DFT results

LAK run on trigonal GaAl3As2Sb2 [P3m1, no. 156], (11-20) face, 10.4-Å-thick slab finished: ionization potential = 5.2 eV
DFT-HSE06 run on hexagonal Bi3Se3O [P63/m, no. 176], (0001) face, 15.1-Å-thick slab finished: density of states within about 0.2 eV of the Fermi level = 0.356 states/eV per atom
HISS run on PbSnSSe [R-3m] finished: calculated smallest direct gap = 0.359 eV
DFT-HSE06 run on Cd2Zn2Se3Te [R3m], (11-20) surface, 10.5 Å film finished: surface energy = 0.3 J/m²
DFT-HSE06 run on Ti4CrN5 [I4/mmm], (110) surface, 8.4 Å film (remark: not the ground state) finished: net moment = 0.3 μB per atom
vdW-DF-C09 run on tetragonal CoNi4Si10 [I4/m, no. 87] finished: calculated band gap = 0.0 eV
r2SCAN-L run on tetragonal YGa2Sb [P4/mmm, no. 123], Bi atom occupying a Sb lattice site (Bi(Sb)), 1 of 8 replaced finished: density of states within about 0.4 eV of the Fermi level = 0.371 states/eV per atom
DFT-HSE06 run on TlCrBF6 [P1] finished: reflectance at 589 nm = 3.438 %, refractive index at 589 nm = 1.455, extinction coefficient at 589 nm = 0.000, refractive index at 193 nm = 1.708, extinction coefficient at 193 nm = 0.128